Calculated properties

Within LDA, a 2D form of BAs (P6$_{3}$/mmc) (2-layer-thick film) is found to have a cleavage energy E$_{cl}$ of 0.17 J m-2.